Computed values

Compound	Space group	System	Method	Remark	Result
trigonal Co<sub>5</sub>Pt<sub>4</sub>Ni	P3m1, No. 156	-	PBEsol+DMFT	-	largest lasting moment of a d shell in the paramagnet 1.496 μB; largest instantaneous moment of a d shell 1.867 μB; mass enhancement of the quasiparticles 2.898
monoclinic SrCu<sub>2</sub>NiF<sub>8</sub>	P2/m, No. 10	-	PBEsol+DMFT	not the ground state	largest lasting moment of a d shell in the paramagnet 1.921 μB; largest instantaneous moment of a d shell 1.941 μB
monoclinic CaRu<sub>2</sub>S<sub>5</sub>O	Cm, No. 8	uniaxially strained by +1% along [100]	PBEsol+DMFT	-	largest lasting moment of a d shell in the paramagnet 0.199 μB; largest instantaneous moment of a d shell 1.443 μB; mass enhancement of the quasiparticles 1.254
MnAuCoGe	F-43m	-	PBEsol+DMFT	-	largest lasting moment of a d shell in the paramagnet 3.794 μB; largest instantaneous moment of a d shell 3.892 μB
tetragonal MgPt<sub>4</sub>PdSb	P4/mmm, No. 123	-	PBEsol+DMFT	-	largest lasting moment of a d shell in the paramagnet 0.011 μB; largest instantaneous moment of a d shell 0.660 μB; mass enhancement of the quasiparticles 1.006
tetragonal Ta<sub>2</sub>Mn<sub>3</sub>Al	P4/mmm, No. 123	ε<sub>biax</sub> = -3.6% in the (110) plane	PBEsol+DMFT	-	largest lasting moment of a d shell in the paramagnet 0.648 μB; largest instantaneous moment of a d shell 1.951 μB; mass enhancement of the quasiparticles 1.604
hexagonal CaPdP	P6<sub>3</sub>/mmc, No. 194	+2% (10-10) biaxial strain, out-of-plane dimension fixed	PBEsol+DMFT	-	largest lasting moment of a d shell in the paramagnet 0.030 μB; largest instantaneous moment of a d shell 0.682 μB; mass enhancement of the quasiparticles 1.018
La2Ru2Al2C	C2/m	-	PBEsol+DMFT	-	largest lasting moment of a d shell in the paramagnet 0.059 μB; largest instantaneous moment of a d shell 1.482 μB; mass enhancement of the quasiparticles 1.041
orthorhombic Cu<sub>2</sub>CoSiSe<sub>4</sub>	Pmn2<sub>1</sub>, No. 31	-	PBEsol+DMFT	not the ground state	largest lasting moment of a d shell in the paramagnet 2.784 μB; largest instantaneous moment of a d shell 2.838 μB
A15 V<sub>3</sub>Au	-	uniaxially strained by +1% along [110]	PBEsol+DMFT	-	largest lasting moment of a d shell in the paramagnet 0.555 μB; largest instantaneous moment of a d shell 1.998 μB; mass enhancement of the quasiparticles 1.532
tetragonal Cr<sub>2</sub>NiAu	P4/mmm, No. 123	uniaxially strained by -1.2% along [110]	PBEsol+DMFT	-	largest lasting moment of a d shell in the paramagnet 2.022 μB; largest instantaneous moment of a d shell 2.830 μB
tetragonal PtPdSn<sub>4</sub>	P4/mmm, No. 123	-	PBEsol+DMFT	-	largest lasting moment of a d shell in the paramagnet 0.007 μB; largest instantaneous moment of a d shell 0.711 μB; mass enhancement of the quasiparticles 1.003